## tetragonal CdSn3Te4 (space group P4/mmm, No. 123), (110) facet, 6.2 Å thick film
DFT-PBEsol results
workfunction: 4.10 eV

## trigonal Cs2ThI6 (space group P-3m1, No. 164), (10-10) facet, 7.2 Å thick film
r2SCAN+rVV10 results
EA: 2.28 eV

## monoclinic ordered Ba2.5Sr0.5S2O (space group C2/m, No. 12)
DFT-HSE06 results
electron effective mass: 0.50 m_0

## rhombohedral Y3Se2 (space group R-3c, No. 167), (10-11) facet, 8.5 Å thick film
r2SCAN+D3(BJ)-ATM results
calculated VBM–CBM gap: 0.00 eV

## triclinic W2MoS6 (space group P1, No. 1), As_{S} (site 5 of 6), on 1 of 24 sublattice sites
DFT-r2SCAN results
remark: doubtful: it includes the strain energy of another functional's geometry
ΔE_sub: 1.98 eV

## hexagonal CaYPd4Al2 (space group P-6m2, No. 187), (11-20) facet, 6.5 Å thick film
r2SCAN+D3(BJ) results
N(E) within ~0.2 eV of EF: 0.489 states/eV per atom

## monoclinic TaTiCo4Al10 (space group C2/m, No. 12)
SevenNet-0 (machine-learned potential) results
formation energy per atom: -0.31 eV atom⁻¹

## LaY4Au5, (110)-oriented film, approximately 10 Å thick, with Cu on the outermost Au sites
HSEsol results
workfunction: 3.10 eV